Computed values

Calculations on the etch step *GeF + HF(g) → *GeF-F + H (on 1 O) (HF splitting its H-F bond; once the site has reacted with 1 HF) on pristine rutile GeO2(110) (1.07 nm² supercell) with r2SCAN+rVV10 (remark: sensitive to the slab's thickness) yield an E_HOMO − E_vac of the slab before reaction of -8.20 eV and a vacuum-referenced lowest unoccupied eigenvalue of the slab prior to the step of -5.90 eV.